formula, space group, theory, formation energy [eV/atom]
K2Tl3, I4/mmm, PET-OMat-S (machine-learned potential), -0.08